Computed values

formula, space group, case, method, remark, E_vac − E_VBM [eV]
MgCd2S3, "Cmc21, orthorhombic", "(310) surface, top layer MgCd2S3, then MgCd2S3, from the bulk band edges", r2SCAN, -, 6.59
Ba2SrAs4, "Fdd2, orthorhombic", "(101) surface, top layer 2 As, then Sr, from the bulk band edges", r2SCAN+rVV10, -, 3.93
AgMgVO4, "Pnma, orthorhombic", "(110) surface, top layer O, then O, from the bulk band edges", HSE06, -, 7.85
SiS2-type BeBr2, -, "(010) surface, top layer Br, then Be, from the bulk band edges", r2SCAN+rVV10, -, 7.32
Ba3CaBi2O9, "P-3m1, trigonal", "(10-10) surface, top layer a half layer of O, then BaBiO, 2 O and BaCaO, from the bulk band edges", HSE06, -, 6.09
Ag2MgSiTe4, I-42m, "(101) surface, ending in half a plane of Mg over Te, from the bulk band edges", r2SCAN+rVV10, -, 5.47
Cs2Ni(NO3)4, "P-1, triclinic", "(001) surface, top layer O, then O and CsN, from the bulk band edges", HSE06, -, 7.37
NaS2, I-42d, "(110) surface, ending in S over 2 S, from the bulk band edges", r2SCAN, -, 6.02
Ca3Al2As4, "C2/c, monoclinic", "(001) surface, top layer a half layer of Ca, then Al, from the bulk band edges", HSE06, -, 3.96
Ba3CrO5, "I4/mcm, tetragonal", "(100) surface, top layer Ba, then 2 O, from the bulk band edges", HSE06, "The ionisation energy lies outside the usual range, so it may be wrong", 2.35
tetragonal perovskite SrTaO2N, -, "(110) surface, top layer O, then Ta2N2, from the bulk band edges", HSE06, -, 6.04
Sr4AgF10, R-3m, "(01-18) surface, ending in F over F and Sr, from the bulk band edges", HSE06, -, 7.12
Mg2PN3, "Cmc21, orthorhombic", "(010) surface, top layer N, then Mg2P, from the bulk band edges", r2SCAN, -, 4.92
BeAs2, "C2/c, monoclinic", "(001) surface, top layer BeAs, then 2 As, from the bulk band edges", HSE06, -, 4.86
GaCrNbO6, "P42nm, tetragonal", "(100) surface, top layer 3 O, then GaCrNb, from the bulk band edges", HSE06, -, 8.31
CuGaTeSe, "Cc, monoclinic", "(110) surface, top layer Cu, then Te, from the bulk band edges", HSE06, -, 5.15